* HoN (Fm-3m): r2SCAN meta-GGA D<sub>calc</sub> 10.38 g/cc, energy relative to competing phases -1429 meV atom⁻¹ [expt.: density 10.26 g/cm³ (NaCl type)]
* AgSbI<sub>6</sub> (P-31c): r2SCAN+rVV10 D<sub>calc</sub> 5.61 g/cc, energy relative to competing phases 108 meV atom⁻¹, cohesive energy E<sub>c</sub> 1.98 eV per atom, electronic density of states at the Fermi level N(E<sub>F</sub>) 0.59 per eV per atom
* Gd<sub>6</sub>ReC<sub>3</sub> (C2/m): r2SCAN meta-GGA D<sub>calc</sub> 8.53 g/cc, energy relative to competing phases 319 meV atom⁻¹, cohesive energy E<sub>c</sub> 5.47 eV per atom, electronic density of states at the Fermi level N(E<sub>F</sub>) 0.49 per eV per atom
* PbSe (P4/nmm): GGA-PBE D<sub>calc</sub> 8.17 g/cc, energy relative to competing phases 189 meV atom⁻¹, cohesive energy E<sub>c</sub> 3.16 eV per atom, electronic density of states at the Fermi level N(E<sub>F</sub>) 0.19 per eV per atom [expt.: PbSe (Fm-3m): density 8.1 g/cm³ (300 K), cohesive energy 523 kJ/mol (heats of formation)]
* Mn<sub>3</sub>IrH (P6<sub>3</sub>/mmc): r2SCAN meta-GGA D<sub>calc</sub> 10.32 g/cc, energy relative to competing phases 21 meV atom⁻¹, cohesive energy E<sub>c</sub> 4.10 eV per atom, electronic density of states at the Fermi level N(E<sub>F</sub>) 0.50 per eV per atom
* EuRe<sub>2</sub> (P6<sub>3</sub>/mmc): r2SCAN meta-GGA D<sub>calc</sub> 15.32 g/cc, energy relative to competing phases 200 meV atom⁻¹, cohesive energy E<sub>c</sub> 5.55 eV per atom, electronic density of states at the Fermi level N(E<sub>F</sub>) 1.07 per eV per atom
* Rb<sub>2</sub>Te (Fddd): r2SCAN+rVV10 D<sub>calc</sub> 4.00 g/cc, energy relative to competing phases 106 meV atom⁻¹, cohesive energy E<sub>c</sub> 2.48 eV per atom [expt.: Rb2Te (phase not stated): density 3.62 g/cm³ (pycnometric)]
* cubic KClO<sub>4</sub>: r2SCAN meta-GGA D<sub>calc</sub> 2.22 g/cc, energy relative to competing phases 86 meV atom⁻¹, cohesive energy E<sub>c</sub> 2.93 eV per atom [expt.: density 2.177 g/cm³ (cubic, 613 K, X-ray density, X-ray powder diffraction)]
* Rb<sub>2</sub>Ga<sub>2</sub>SeS<sub>3</sub> (Cm): r2SCAN+rVV10 D<sub>calc</sub> 3.52 g/cc, energy relative to competing phases 53 meV atom⁻¹, cohesive energy E<sub>c</sub> 3.64 eV per atom
* Ti<sub>2</sub>AuH<sub>2</sub> (I4/mmm): r2SCAN meta-GGA D<sub>calc</sub> 8.85 g/cc, energy relative to competing phases 39 meV atom⁻¹, electronic density of states at the Fermi level N(E<sub>F</sub>) 0.54 per eV per atom
* SrSc<sub>2</sub>ThO<sub>6</sub> (P4/nbm): r2SCAN meta-GGA D<sub>calc</sub> 6.40 g/cc, cohesive energy E<sub>c</sub> 7.02 eV per atom
* CoFe<sub>2</sub>RuO<sub>6</sub> (R3): r2SCAN+U D<sub>calc</sub> 5.93 g/cc, electronic density of states at the Fermi level N(E<sub>F</sub>) 0.416 per eV per atom
* Na<sub>3</sub>GdCl<sub>6</sub> (R-3): r2SCAN meta-GGA D<sub>calc</sub> 2.71 g/cc, energy relative to competing phases 12 meV atom⁻¹, cohesive energy E<sub>c</sub> 3.80 eV per atom
* CoTi2Se4 (C2/m): r2SCAN meta-GGA D<sub>calc</sub> 5.88 g/cc, energy relative to competing phases 25 meV atom⁻¹, cohesive energy E<sub>c</sub> 4.55 eV per atom, electronic density of states at the Fermi level N(E<sub>F</sub>) 0.46 per eV per atom
* La<sub>4</sub>InI<sub>5</sub> (C2/m): optB86b-vdW D<sub>calc</sub> 5.57 g/cc, energy relative to competing phases 44 meV atom⁻¹, electronic density of states at the Fermi level N(E<sub>F</sub>) 0.70 per eV per atom
* Ba<sub>2</sub>TiO<sub>4</sub> (Ama2): r2SCAN meta-GGA D<sub>calc</sub> 4.96 g/cc, energy relative to competing phases 37 meV atom⁻¹, cohesive energy E<sub>c</sub> 6.12 eV per atom [expt.: Ba2TiO4 (P21/c): density 5.3 g/cm³ (pycnometric)]
* MnPdI (R3m): r2SCAN+rVV10 D<sub>calc</sub> 7.31 g/cc, energy relative to competing phases 616 meV atom⁻¹, cohesive energy E<sub>c</sub> 3.14 eV per atom, electronic density of states at the Fermi level N(E<sub>F</sub>) 0.08 per eV per atom
* MgCd(SeO<sub>3</sub>)<sub>2</sub> (P2<sub>1</sub>/c): r2SCAN meta-GGA D<sub>calc</sub> 5.21 g/cc, energy relative to competing phases 21 meV atom⁻¹, cohesive energy E<sub>c</sub> 3.93 eV per atom
* pyrite-type CdO<sub>2</sub>: r2SCAN+rVV10 D<sub>calc</sub> 6.47 g/cc, energy relative to competing phases 176 meV atom⁻¹, cohesive energy E<sub>c</sub> 3.06 eV per atom
* OsOCl<sub>3</sub> (P4<sub>2</sub>/mnm): r2SCAN+rVV10 D<sub>calc</sub> 5.03 g/cc, energy relative to competing phases -32 meV atom⁻¹, cohesive energy E<sub>c</sub> 3.89 eV per atom
* BeMn(OH)<sub>4</sub> (P2<sub>1</sub>): GGA-PBE D<sub>calc</sub> 2.30 g/cc, energy relative to competing phases 49 meV atom⁻¹, cohesive energy E<sub>c</sub> 4.33 eV per atom
* LuOCl (P6<sub>3</sub>mc): r2SCAN+rVV10 D<sub>calc</sub> 6.93 g/cc, energy relative to competing phases -106 meV atom⁻¹, cohesive energy E<sub>c</sub> 6.37 eV per atom
* Cs<sub>4</sub>VP<sub>2</sub>F<sub>2</sub> (I4/mmm): r2SCAN meta-GGA D<sub>calc</sub> 3.48 g/cc, energy relative to competing phases 41 meV atom⁻¹, cohesive energy E<sub>c</sub> 3.38 eV per atom, electronic density of states at the Fermi level N(E<sub>F</sub>) 0.02 per eV per atom
* MgNi2H6 (P6/mmm): r2SCAN meta-GGA D<sub>calc</sub> 3.83 g/cc, energy relative to competing phases 83 meV atom⁻¹, cohesive energy E<sub>c</sub> 2.83 eV per atom, electronic density of states at the Fermi level N(E<sub>F</sub>) 0.17 per eV per atom